Computed values

When monoclinic ordered PtS₀.₂₅SeTe₀.₇₅ (Pm) is calculated with BEEF-vdW, the formation energy from the elements is -0.32 eV atom⁻¹.
We ran PET-OMat-S (machine-learned potential) on orthorhombic ordered Ba₀.₅Sr₀.₅BiCuS₃ (Amm2) and found that its formation energy from the elements is -0.91 eV atom⁻¹.
When monoclinic CdPbAsSb (Cc) is calculated with r2SCAN meta-GGA, the formation energy from the elements is -0.03 eV atom⁻¹.
We ran rVV10 on monoclinic IrNiSe₄ (C2/m) and found that its formation energy from the elements is -0.25 eV atom⁻¹.
When orthorhombic Mg₅Pt₆Al (Immm) is calculated with HSE06 hybrid DFT (remark: doubtful: it includes the strain energy of another functional's geometry), the formation energy from the elements is -1.04 eV atom⁻¹.
We ran PET-OMat-S+D3(BJ) (machine-learned potential) on rhombohedral HfTiZrS₃Se₃ (R3) and found that its formation energy from the elements is -1.42 eV atom⁻¹.
We ran MACE-MPA-0 (machine-learned potential) on rhombohedral HfTaVC₂ (R3m) and found that its formation energy from the elements is -0.52 eV atom⁻¹.
When trigonal Ta₄Nb₅ (P-3m1) is calculated with HSE06 hybrid DFT (remark: doubtful: it includes the strain energy of another functional's geometry), the formation energy from the elements is 0.00 eV atom⁻¹.